Calculated properties

Calculations on ZnBeSi2N4 (Pc) with DFT (r2SCAN) yield a theoretical density of 4.17 g cm⁻³, a decomposition energy (negative if stable) of 31 meV atom⁻¹ and an energy of cohesion of 5.37 eV/atom.